Simulation summary

formula & system & functional & remark & ΔE(9→4) under a dimer row, negative when favorable [eV] \\
\hline
adsorbate-free Ge(001)-(2×1) & neutral S atom on Ge's site, 1.28 nm² slab cell & HSE06-D3(BJ)//r2SCAN+rVV10 & r2SCAN+rVV10 missed its lab check; includes a rearrangement of the surface; its electronic state is in doubt; may include the trapping of the dopant's carrier & -1.39 \\